{"formula": "4H-SiC", "sg": "P63mc, #186", "case": "boron-magnesium pair (BSi–MgSi), 4H polytype, charge -2, spin 1/2, on the quasi-cubic site of Si and the quasi-cubic site of Si, about C1 symmetry, nucleus: Si with 4 C at 1.87 to 1.91 Å, 1.88 Å from the atom with the most spin", "xc": "r²SCAN on HSE06 geometries", "net spin on the atom (in its Voronoi cell) [electrons]": 0.008}
{"formula": "monoclinic ZrO2", "case": "substitutional iron on the zirconium site (FeZr), charge -2, spin 2, about C1 symmetry, nucleus: Fe with 6 O at 2.09 to 2.34 Å, part of the defect and with the most spin", "xc": "r²SCAN on HSE06 geometries", "net spin on the atom (in its Voronoi cell) [electrons]": 3.699}
{"formula": "m-HfO2", "case": "indium-tantalum pair (InHf–TaHf), charge +1, spin 1/2, about C1 symmetry, nucleus: O with 3 Hf at 2.04 to 2.19 Å, 2.7 Å from the atom with the most spin", "xc": "r²SCAN on HSE06 geometries", "net spin on the atom (in its Voronoi cell) [electrons]": 0.084}
{"formula": "HfZrO4", "sg": "Pc", "case": "La on Hf's site next to a vacancy of O, polar orthorhombic phase, Hf and Zr in alternate (001) planes, charge -2, spin 1/2, on the O site with 2 Hf and 1 Zr at a mean 2.11 Å, about C1 symmetry, nucleus: Zr with 6 O at 2.05 to 2.38 Å, 5.06 Å from the atom with the most spin", "xc": "DD-PBE0 on HSE06 geometries", "net spin on the atom (in its Voronoi cell) [electrons]": 0.005}
{"formula": "zircon-type HfSiO4", "case": "boron-nitrogen pair (BSi–NO), charge -1, spin 1/2, about Cs symmetry, nucleus: Hf with 7 O at 2.11 to 2.36 Å and 1 N at 2.24 Å, 2.24 Å from the atom with the most spin", "xc": "r²SCAN on HSE06 geometries", "net spin on the atom (in its Voronoi cell) [electrons]": -0.009}
{"formula": "diamond cubic Si", "sg": "Fd-3m, #227", "case": "platinum-sulfur pair (PtSi–SSi), charge +1, spin 1/2, about C1 symmetry, nucleus: Si with 3 Si at 2.34 to 2.37 Å and 1 Pt at 2.35 Å, 2.35 Å from the atom with the most spin", "xc": "HSE", "net spin on the atom (in its Voronoi cell) [electrons]": 0.196, "net s spin on the atom (in its PAW sphere) [electrons]": 0.014, "net p spin on the atom (in its PAW sphere) [electrons]": 0.069, "net d spin on the atom (in its PAW sphere) [electrons]": 0.001}